- Ruddlesden–Popper Sr2FeO3F: r²SCAN+U net magnetization 0.00 μB per atom